Task: estimate the HSE06@PBE result for Sn₂ZnO₃ (space group P4mm).
Answer: calculated electronic band gap 1.75 eV

Task: estimate the LDA result for a sheet of GeBiSbTe4 (-1% uniaxial strain in its plane, at right angles to a shortest lattice vector) (remark: doubtful).
Answer: electron affinity χ 5.15 eV

Task: estimate the GGA-PBE result for ordered GeS₀.₅Se₀.₅ (space group R3̄m).
Answer: atomic volume 21.4 Å³/atom

Task: estimate the GGA-PBEsol result for ordered Si₀.₅Sn₀.₅ (space group Imm2).
Answer: maximum distance from Sn to its first-shell neighbors 2.761 Å

Task: estimate the PET-MAD-S 1.6 (machine-learned potential) result for ordered CdSe₀.₇₅Te₀.₂₅ (space group P3m1).
Answer: formation enthalpy -0.70 eV per atom

Q: What does r²SCAN give for WTeReO₉ (space group P3m1) (remark: doubtful: the average over energy may be far from the value at the Fermi level itself, and can even change the other way)?
A: The electronic density of states near the Fermi level (within about 0.4 eV) is 0.249 states/eV per atom.

Q: What does LDA give for CoCdSb2S2 (space group Pm) (-3% biaxial strain in the (001) plane)?
A: The atomic volume is 19.2 Å³/atom.

Task: estimate the r²SCAN result for PtCu₅Al₂ (space group R3̄m).
Answer: electronic density of states near the Fermi level (within about 0.2 eV) 0.244 states/eV per atom

Task: estimate the GGA-PBE result for IrNi₃ (space group Pmm2).
Answer: total magnetic moment per atom 0.48 Bohr magnetons per atom

Q: What does vdW-DF-C09 give for AlP2N3 (space group C2/m) (-1% biaxial strain in the (001) plane) (remark: doubtful)?
A: The electronic density of states near the Fermi level (within about 0.4 eV) is 0.174 states/eV per atom.

Q: What does GGA-PBE give for PdNi₃GeSi₃ (space group Pm) (-2% axial strain in the [010] direction)?
A: The length of lattice vector a is 5.424 Å, the b lattice parameter is 3.326 Å, the cell parameter along the c axis is 5.903 Å, the theoretical density is 6.851 g/cm3, the average nearest-neighbor distance is 2.345 Å and the minimum distance from Si to its nearest neighbors is 2.261 Å.

Q: What does SCAN give for TiVS4 (space group P-3m1)?
A: The total magnetic moment per atom is 0.16 Bohr magnetons per atom.